According to r²SCANh, In2Po2O7 in #227 (remark: without LO-TO splitting) has a highest zone-center phonon frequency of 622 cm-1.
At the Boltzmann equation in PET-MAD, on a structure that the potential relaxed and DFT didn't level, GaGe2Si4As in #25 (temperature: 300) shows a mean lattice thermal conductivity at 300 K by the Boltzmann equation in a learned potential of 49.99 W/(m K), a lattice thermal conductivity in its best direction at 300 K by the Boltzmann equation in a learned potential of 56.53 W/(m K), a lattice thermal conductivity in its worst direction at 300 K by the Boltzmann equation in a learned potential of 41.88 W/(m K), a ratio of the best direction's lattice thermal conductivity to the worst's at 300 K by the Boltzmann equation in a learned potential of 1.35, a mean lattice thermal conductivity with one isotope of each element at 300 K by the Boltzmann equation in a learned potential of 53.96 W/(m K) and a mean width of the phonons, as a share of their frequency, at 300 K by the Boltzmann equation in a learned potential of 0.41 %.
According to DFT-r2SCAN, the ThPtSb3(101) surface in #57 has a work function of 4.24 eV.
At the DFT-r2SCAN level, the CdPtS3(0001) surface in #148 shows a surface energy of 0.10 J/m2.
According to r²SCAN+U, Ba2ZnMoO6 in #225 (temperature: 300) has a lattice thermal conductivity along c at 300 K by the Boltzmann equation in r2SCAN+U of 4.29 W/(m K).
According to G0W0 with the Bethe-Salpeter equation (from r²SCAN), LaGaN2 in #152 (remark: estimated for the indirect exciton, with the direct one at 3.87 eV) has a calculated optical gap by G0W0 and the Bethe-Salpeter equation of 3.65 eV.
At the derived from AMSET without the carriers' screening of phonons (r²SCAN's bands fitted to HSE06's, with spin-orbit coupling), and from the phonons' Boltzmann equation (r²SCAN) level, CsSn2GeSb3 in #62 (temperature: 300) shows a peak figure of merit with electrons at 900 K for the lattice scaled from 300 K of 2.25.
At the Boltzmann equation in PET-MAD, on a structure that the potential relaxed and DFT didn't level, NaAlTe3 in #62 (temperature: 300) shows a share of the lattice thermal conductivity that is tunnelling between modes at 300 K by the Boltzmann equation in a learned potential of 12.34 %, a share of the heat-carrying phonons' scattering that is by four-phonon collisions at 300 K by the Boltzmann equation in a learned potential of 17.4 %, a free path beyond which half of the heat is carried at 300 K by the Boltzmann equation in a learned potential of 14.3 nm, a lattice thermal conductivity along a at 300 K by the Boltzmann equation in a learned potential of 1.08 W/(m K), a lattice thermal conductivity along b at 300 K by the Boltzmann equation in a learned potential of 0.83 W/(m K) and a lattice thermal conductivity along c at 300 K by the Boltzmann equation in a learned potential of 0.60 W/(m K).
At the r²SCAN+rVV10 level, Li5Sc2TaSb16O32 in #21 shows a density of 5.45 g/cm³, an energy above competing phases of 25 meV/atom and a cohesive energy of 4.75 eV/atom.
According to G0W0 from r²SCAN, Si2O(BO3)2 in #5 has a calculated least direct gap by G0W0 with spin-orbit coupling of 9.66 eV and a calculated excess of the least direct gap over the band gap by G0W0 with spin-orbit coupling of 0.07 eV.
At the DFT-r2SCAN level, La2InO in #129 shows a density of 6.26 g/cm³, an energy above competing phases of 103 meV/atom, a cohesive energy of 5.07 eV/atom and a states at Fermi level of 1.02 per eV per atom.
According to DFT-r2SCAN, Ir5Sn6Bi in #107 has a net magnetic moment of 0.00 μB/atom.